Task: estimate the DFT (LDA) result for monoclinic RbAuSeTe2 [#15].
Answer: atomic volume 31 Å³/atom